Computed values

[r2SCAN+rVV10] bare W(110) slab, reaction HCOOH → O2CH* + H* (by O-H scission), 1.13 nm² cell: QTAIM charge of the reacting W atom at the transition state = 0.34 e, QTAIM charge of the reacting O atom at the transition state = -1.06 e, QTAIM charge of the reacting H atom at the transition state = 0.14 e
[r2SCAN+rVV10] methylated amorphous SiO2 (a model of SiOCH), with 2.8 Si-CH3 and 1.4 OH per nm², carrying the product of O-H* + WF6 → O-WF5* + HF, reaction WF5* + H2 → WHF4* + HF, 1.45 nm² cell (remark: one patch of a glass that a learned potential made; the slab may have a lower form): QTAIM charge of the reacting W atom at the transition state = 3.29 e, QTAIM charge of the reacting F atom at the transition state = -0.66 e